Calculations on a free-standing (010) film of 6 cation layers cut from polar orthorhombic (Pca21) Hf0.5Zr0.5O2 (polar axis c, Hf and Zr in alternate planes, 2×1 cell, bare, doped with 2 Gd for Hf and 1 O vacancy per 53 Å² cell, dopants in the second cation layer) with one-shot HSE06 on r²SCAN+rVV10 orbitals and geometries (remark: the same calculation in r2SCAN+rVV10 missed its lab check; includes a move of the O vacancy to the surface; the doped film is only metastable with the dopants in the middle; includes a rearrangement of a face with the dopants in the middle) yield a segregation energy from the film's middle (negative if favorable) of 0.039 eV per Gd.
With r²SCAN+rVV10, we obtain for a t-HfO2 (101) slab in vacuum (P42/nmc, 6 cation layers) (indexed on a 3.6 × 3.6 × 5.2 Å cell, with 2 H2O taken up on each face, doped with 2 Gd for Hf and 1 O vacancy per 45 Å² cell, dopants in the second cation layer at the face with the lower vacuum level before doping) (remark: this method missed its lab check; the doped film is only metastable with the dopants in the middle) a segregation energy from the film's middle (negative if favorable) of 0.002 eV per Gd.